DFT results

Calculations on Y₅SbS₅ [C2/m] with r2SCAN+rVV10 yield a calculated band gap with spin-orbit coupling of 0.00 eV.

With DFT-r2SCAN, we obtain for Cr₈Mn₃CuS₁₆ [R3m] an electrons per atom (filled shells, Cu 3d) of 9.6, a band centre from the Fermi level (filled shells, Cu 3d) of -1.92 eV, an electrons per atom (filled shells, Mn 3d) of 5.2, a band centre from the Fermi level (filled shells, Mn 3d) of -3.23 eV, an electrons per atom (filled shells, Cr 3d) of 4.7 and a band centre from the Fermi level (filled shells, Cr 3d) of -2.39 eV.

Calculations on TiZnBi₂O₆ [P4mm] with r2SCAN+rVV10 yield a distance to the next valence band of 1.35 eV.

Calculations on NiLi₅Cl₈ [Cmmm] with DFT-HSE06 yield a calculated band gap of 1.31 eV.

Calculations on Al₄Ga₂La₃ [C2/m] with DFT-r2SCAN yield a formation energy of -0.63 eV/atom.

Calculations on C30H22N8O2 [P-1] with r2SCAN+rVV10 yield a field gradient Vzz (O) of -12.9 ×10²¹ V/m², a field gradient's asymmetry (O) of 0.87, a quadrupole coupling size (O) of 7.99 MHz and a highest NQR line (O) of 2.16 MHz.

Calculations on Pt₉Pd₂Cr [P4/mmm] with DFT-r2SCAN yield a magnetic moment of 0.00 μB/atom.

With DFT-r2SCAN, we obtain for NbTa₂C₃ [Immm] a mean Bader basin volume (Ta) of 10.7 Å³, a mean Bader basin volume (Nb) of 10.8 Å³ and a mean Bader basin volume (C) of 11.6 Å³.

With r2SCAN+U, we obtain for NiCuTl₂F₆ [P4/mmm] an electrons per atom (filled shells, Ni 3d) of 8.1, a band centre from the valence band top (filled shells, Ni 3d) of -2.47 eV, an electrons per atom (filled shells, F 2p) of 5.7 and a band centre from the valence band top (filled shells, F 2p) of -3.62 eV.

With r2SCAN+rVV10 shifted to the HSE06 gap, we obtain for Y₂OTe₂ [C2/m] a refractive index at 589 nm (along b) of 2.87, a refractive index at 589 nm (at 5° from c) of 3.13 and a refractive index at 589 nm (nearly perpendicular to the bc plane) of 3.34.

Calculations on K2Nb3Cl9 [C2/m] with r2SCAN+rVV10 yield an elastic constant (C44) of -0.3 GPa, an elastic constant (C55) of 9.2 GPa, an elastic constant (C66) of 6.0 GPa, an elastic constant (C15) of 2.6 GPa, an elastic constant (C25) of -1.5 GPa and an elastic constant (C35) of 1.0 GPa.

With DFT-r2SCAN, we obtain for SnZnCa₂ [Fm3̄m] an interband ε2 (0.5 eV) of 84, an interband ε2 (0.75 eV) of 57, an interband ε2 (1 eV) of 46, an interband ε2 (1.25 eV) of 47, an interband ε2 (1.5 eV) of 19 and an interband ε2 (2 eV) of 14.

With r2SCAN+U+rVV10, we obtain for CrInF₄ [C2/m] an electrons per atom (filled shells, F 2p) of 5.6 and a band centre from the valence band top (filled shells, F 2p) of -6.20 eV.

Calculations on Ca2YSbO6 [Pc] with DFT-r2SCAN yield a formation energy of -2.93 eV/atom.

With DFT-r2SCAN, we obtain for CrAlGa₂S₆ [C2/c] an electrons per atom (filled shells, Ga 4s) of 0.9, a band centre from the valence band top (filled shells, Ga 4s) of -8.09 eV, an electrons per atom (filled shells, Ga 4p) of 1.7, an electrons per atom (filled shells, Al 3p) of 1.7, an electrons per atom (filled shells, Cr 3d) of 4.7 and a band centre from the valence band top (filled shells, Cr 3d) of -2.30 eV.

Calculations on C₁₂H₉CdCl₂N₃ [P1̄] with r2SCAN with spin–orbit coupling yield a valence spin splitting of 0.00 meV, a valence spin splitting coefficient α of 0.00 eV Å, a conduction spin splitting of 0.00 meV and a conduction spin splitting coefficient α of 0.00 eV Å.

Calculations on AuAc₄S₇ [C2/m] with r2SCAN+rVV10 yield a states at the Fermi level per eV per atom of its element (Au 5d) of 0.10, a states at the Fermi level per eV per atom of its element (Ac 6d) of 0.003, a states at the Fermi level per eV per atom of its element (Ac 5f) of 0.003 and a states at the Fermi level per eV per atom of its element (S 3p) of 0.035.

With DFT-r2SCAN, we obtain for BiAg₂Pd₈ [C2/m] a colour CIELAB (L*) of 82, a colour CIELAB (a*) of 0.00, a colour CIELAB (b*) of 3 and a colour CIELAB (C*) of 3.

Calculations on MnKAs [P4/nmm] with r2SCAN+rVV10 yield a magnetic moment of 0.00 μB/atom.

Calculations on AgI [P6₃mc] with r2SCAN+rVV10 shifted to the HSE06 gap yield a refractive index at long wavelengths of 2.25, an electronic permittivity of 5.06, a refractive index at 589 nm of 2.38, a birefringence at long wavelengths of 0.141, a birefringence at 589 nm of 0.187 and an onset of direct absorption at 1 per μm of 2.58 eV. When AgI (iodyrite, P63mc) is measured, the size of the birefringence is 0.01 (single crystal, at 589 nm). When AgI (phase not stated) is measured, the electronic permittivity is 4.85 (square of refractive index, labelled sodium D line). When AgI (wurtzite, P63mc) is measured, the refractive index is 2.22.

With DFT-r2SCAN, we obtain for PdMg₁₁Ca [C2/m] an elastic constant (C46) of 0.5 GPa.

With r2SCAN+U+rVV10, we obtain for NiAs₂F₁₂ [P1̄] a mean Bader basin volume (Ni) of 8.8 Å³, a mean Bader basin volume (As) of 5.1 Å³ and a mean Bader basin volume (F) of 12.9 Å³.

With r2SCAN+U, we obtain for Na2Mn3Cl8 [C2/m] an electron density of states mass of 6.6 m_e, an effective density of conduction states at 300 K of 4.3e+20 per cm³, a distance to the next conduction band of its spin of 0.04 eV, a hole mass of 14 m_e, a hole density of states mass of 8.2 m_e and an effective density of valence states at 300 K of 5.9e+20 per cm³.

Calculations on Ho3ReO7 [C2221] with DFT-r2SCAN yield a mean spins with what they induce (Re) of 1.86 μB.

Calculations on In₃ZnMg₁₂ [P4/mmm] with DFT-r2SCAN yield a reflectance (450 nm) of 84 %, a reflectance (550 nm) of 81 %, a reflectance (633 nm) of 86 % and a reflectance (650 nm) of 86 %.

Calculations on Rb₂PtI₆O₁₈ [R3̄] with r2SCAN shifted to the HSE06 gap yield a refractive index at 589 nm (across c) of 2.10 and a refractive index at 589 nm (along c) of 2.15.

With DFT-r2SCAN, we obtain for Sr₅B₃O₉Cl [C222₁] an electron density of states mass of 0.57 m_e, an effective density of conduction states at 300 K of 1.1e+19 per cm³, a distance to the next conduction band of 0.93 eV, a hole mass of 3.6 m_e, a hole density of states mass of 5.4 m_e and an effective density of valence states at 300 K of 3.2e+20 per cm³.

Calculations on IrRhCo [P3m1] with DFT-r2SCAN yield a mean interband ε2 from 800 to 2500 nm of 93.

With DFT-r2SCAN, we obtain for VNiPt3 [C2/c] a formation energy of -0.39 eV/atom.

With DFT-r2SCAN, we obtain for NbPt14Zn [P4/mmm] a states at Fermi level with spin-orbit coupling of 0.99 per eV per atom and a cohesive energy with spin-orbit coupling of 5.27 eV/atom.

Calculations on Fe₁₁Si [Cmmm] with DFT-r2SCAN yield a magnetic moment of 2.33 μB/atom.

With r2SCAN+rVV10, we obtain for Cl₂AsF₆ [C2/m] an energy above hull of 9 meV/atom, a cohesive energy of 2.91 eV/atom and a density of 3.20 g/cm³.